The carbon-silicon pair (C_Al–Si_Al) in alpha-aluminium oxide (R-3c, rhombohedral) (C1-symmetric defect with net charge -1) was studied in PBEsol at r2SCAN's lattice, where its mean distance from C to 2 O neighbours (for the defect's C) equals 1.430 Å and its mean distance from Si to 3 O neighbours (for the defect's Si) equals 1.624 Å.